DFT results

| Compound | Symmetry | Theory | Remark | Magnetic moment [μB per atom] | lab value |
|---|---|---|---|---|---|
| hexagonal Ge3Zr5 | P6_3/mcm | DFT-PBE | - | 0.00 | - |
| rutile FeF2 | P42/mnm | optB88-vdW | in its own antiferromagnetic order | 0.00 | FeF2 (amorphous): saturation moment per atom = 1.3 μB (film, approximate; saturated at high field, below 21 K, magnetization) |
| monoclinic KO8W2Yb | C2/c | RPBE | - | 0.08 | - |
| rock-salt CNb | Fm-3m | r2SCAN+D4 | - | 0.00 | - |